Computed values

formula  space group  case  method  result
monoclinic Al2Ga6Te3Se3S2  Pm  at 3 GPa  r2SCAN+D3(BJ)  conduction-band effective mass 0.53 m_e
hexagonal SiP2O7  P6_3/m  +1% biaxial strain in the (0001) plane  PBEsol  computed bandgap energy 5.92 eV